Computed values

Task: estimate the GGA-PBEsol result for B2 CoGa (Pm-3m) ((111) biaxial strain, ε = -0.75%).
Answer: density of states within about 0.2 eV of the Fermi level 0.688 states/eV per atom, mean Fermi velocity 2.659 10⁵ m/s, energy relative to the unstrained cell 2.023 meV/atom and mean in-plane stress, positive in tension -3.076 GPa

Q: What does GGA-PBEsol give for Al4Pd5Y (P4/mmm) (uniaxial strain ∥ [100]: +1.5%) (remark: doubtful)?
A: The density of states within about 0.2 eV of the Fermi level is 0.396 states/eV per atom.

Task: estimate the r²SCAN result for Nb6MoPd (I4/mmm) (-0.5% biaxial strain in the (110) plane).
Answer: density of states within about 0.2 eV of the Fermi level 0.733 states/eV per atom, energy relative to the unstrained cell 0.834 meV/atom and mean in-plane stress, positive in tension -1.305 GPa

Task: estimate the LDA result for Fe2Pt (Fd-3m) (parallel spin configuration).
Answer: density of states within about 0.2 eV of the Fermi level 0.975 states/eV per atom and largest spin moment on one atom 2.042 μB

Q: What does GGA-PBEsol give for GeNb7 (Pm-3)?
A: The density of states within about 0.2 eV of the Fermi level is 0.877 states/eV per atom, the shear modulus (Hill average) is 71.23 GPa, the Young's modulus (Hill average) is 189.3 GPa, the elastic constant C11 is 283.3 GPa, the elastic constant C12 is 134.6 GPa and the elastic constant C44 is 69.22 GPa.

Task: estimate the SCAN+rVV10 result for a two-dimensional structure of ordered GeS1.5Te0.5 (both in-plane lattice constants changed by +1.6%).
Answer: density of states within about 0.2 eV of the Fermi level 0.208 states/eV per atom

Task: estimate the AM05 result for aluminium (Al) (Im-3m) (under an applied pressure of 5 GPa).
Answer: density of states within about 0.2 eV of the Fermi level 0.397 states/eV per atom and mean Fermi velocity 15.91 10⁵ m/s

Task: estimate the r²SCAN+rVV10 result for PtTa (Pm-3m).
Answer: density of states within about 0.2 eV of the Fermi level 1.303 states/eV per atom and mean Fermi velocity 4.603 10⁵ m/s